| formula | case | theory | remark | quadrupole coupling C_Q of ⁷¹Ga [MHz] |
|---|---|---|---|---|
| a-InGaZnO4 at a low density of 5.24 g/cm³ | Ga atom (bonded to 4 O; 3.11 Å from the defect) at an O vacancy (charge 0; the missing O was bonded to 1 In and 2 Zn; nearest metals In at 1.7 Å, Zn at 1.7 Å, Zn at 2.9 Å, Ga at 3.1 Å and Ga at 3.3 Å) | HSE06 on r²SCAN geometries | such values missed their lab check; a learned potential made the glass | -12.6 |